When aluminum hydride (R-3c) (under 10 GPa) is calculated with LDA, the hole mass (harmonic mean over directions) is 0.672 m_e.
We ran r²SCAN+D3(BJ) on InSeS (P21/c) (remark: doubtful) and found that its hole mass (harmonic mean over directions) is 1.008 m_e.
When SbGaO3 (Pm-3m) is calculated with r2SCAN (remark: doubtful: two programs disagree under PBEsol), the hole mass (harmonic mean over directions) is 1.328 m_e.
We ran HISS on neptunium triiodide (P63/m) and found that its hole mass (harmonic mean over directions) is 0.710 m_e and its largest spin moment on one atom is 3.919 μB.
When HgZnCuBSe4 (I-4) (-1% uniaxial strain parallel to [100]) is calculated with r2SCAN, the hole mass (harmonic mean over directions) is 0.250 m_e, the energy relative to the unstrained cell is 0.400 meV/atom and the uniaxial stress, positive in tension is -0.578 GPa.
When WMo3S6Se2 (Imm2) (at 2 GPa) is calculated with GFN1-xTB (tight binding) (remark: doubtful: it relaxed to a cell whose proportions differ from the given one's by over 8%), the hole mass (harmonic mean over directions) is 1.036 m_e.
When cubic TaBiBa2O6 is calculated with vdW-DF-cx, the hole mass (harmonic mean over directions) is 0.359 m_e.
We ran r2SCAN on In2Al3As2Sb3 (Cm) and found that its hole mass (harmonic mean over directions) is 0.158 m_e.
When chalcopyrite magnesium germanium phosphide is calculated with SCAN, the hole mass (harmonic mean over directions) is 0.303 m_e.
We ran SCAN+rVV10 on PtLiRbF6 (P-31c) (remark: doubtful) and found that its hole mass (harmonic mean over directions) is 7.374 m_e.
When SnIrTe (P21/c) is calculated with r2SCAN, the hole mass (harmonic mean over directions) is 0.275 m_e and the median energy of the optical transitions is 3.099 eV.
When Ga7As3Sb4 (R3) is calculated with r2SCAN, the hole mass (harmonic mean over directions) is 0.074 m_e.
When ScAl4N5 (Immm) is calculated with LDA, the hole mass (harmonic mean over directions) is 0.507 m_e.
We ran r2SCAN on RbBrF2 (R-3m) (on the lattice of CsBrF2) (remark: doubtful) and found that its hole mass (harmonic mean over directions) is 4.154 m_e.
When Zn4RhY (F-43m) is calculated with r2SCAN, the hole mass (harmonic mean over directions) is 0.140 m_e and the median energy of the optical transitions is 2.187 eV.
When Cs2PtTeO6 (P-3m1) is calculated with PBEsol (remark: doubtful), the hole mass (harmonic mean over directions) is 4.966 m_e.
We ran PBEsol on Cu2CaGeS4 (I-42m) and found that its hole mass (harmonic mean over directions) is 0.802 m_e and its median energy of the optical transitions is 4.543 eV.
When ZrSiC2 (P3m1) (-0.75% (0001) biaxial strain) is calculated with revTPSS (remark: doubtful: the gap is so narrow that the bands may be inverted), the hole mass (harmonic mean over directions) is 0.249 m_e.
When tin dioxide (Pbca) is calculated with r2SCAN (remark: doubtful), the hole mass (harmonic mean over directions) is 2.812 m_e.
When ZnLiNaTe2 (P3m1) (-1.5% (0001) biaxial strain) is calculated with r2SCAN, the hole mass (harmonic mean over directions) is 0.464 m_e, the energy relative to the unstrained cell is 2.686 meV/atom and the mean in-plane stress, positive in tension is -1.143 GPa.
When Ag2Zn2AlGaSe6 (P1) (-3% uniaxial strain along [010]) is calculated with PBEsol (remark: doubtful: the gap is so narrow that the bands may be inverted), the hole mass (harmonic mean over directions) is 0.781 m_e.
We ran HSE06+D3 on nitrogen (P63/mmc) (under 0.5 GPa) (remark: doubtful: two programs disagree under rev-vdW-DF2) and found that its hole mass (harmonic mean over directions) is 2.793 m_e.
When HfHgCu2S3Se (Cm) is calculated with r2SCAN (remark: doubtful), the hole mass (harmonic mean over directions) is 0.688 m_e.
When Cs3Cl2Br (P-6m2) (+1.6% uniaxial strain along [0001]) is calculated with rSCAN (remark: doubtful), the hole mass (harmonic mean over directions) is 4.026 m_e.
We ran HSE06 on LiRbSiF6 (P312) (remark: doubtful) and found that its hole mass (harmonic mean over directions) is 8.124 m_e.
When Bi3SbV4O16 (P2) (+1.6% (100) biaxial strain) is calculated with PBEsol (remark: doubtful: two programs disagree under PBEsol), the hole mass (harmonic mean over directions) is 1.316 m_e.
When SnHgNa2Se4 (I-42m) is calculated with PBEsol (remark: doubtful), the hole mass (harmonic mean over directions) is 0.668 m_e.
When α-vanadium pentoxide is calculated with r2SCAN, the hole mass (harmonic mean over directions) is 2.529 m_e.
When fcc argon is calculated with r²SCAN+D3(BJ) (remark: doubtful), the hole mass (harmonic mean over directions) is 2.757 m_e.
We ran rVV10 on C4H11NO2Se (Pmn21) (constrained to the C4H11NO2S lattice) and found that its hole mass (harmonic mean over directions) is 1.312 m_e.
When alpha-nickel molybdate (C2/m) ((001)-plane biaxial strain: +2.4%, cell clamped out of plane) is calculated with r2SCAN (remark: doubtful), the hole mass (harmonic mean over directions) is 4.316 m_e.
We ran SCAN+rVV10 on BaSbO3 (C2/m) (remark: doubtful) and found that its hole mass (harmonic mean over directions) is 0.649 m_e.